{"formula": "amorphous Si3N4 film surface with NH2 and NH site densities of 4.3 and 4.3 nm⁻², respectively", "case": "WCl5 adsorbed on a full inhibitor layer of acetylacetone (enol) (bound by Hacac + NH2* → C5H7O2* + NH3; 3.4 per nm²), less one molecule per cell,, 1.16 nm² cell", "xc": "r2SCAN+rVV10", "remark": "one patch of a glass that a learned potential made; the slab has a lower form", "shortest distance from the molecule's W to an inhibitor's O [Å]": 1.97, "elevation of the precursor's W above the highest non-hydrogen atom of the undisturbed layer [Å]": 0.7, "Bader charge of the adsorbate [e]": -0.19}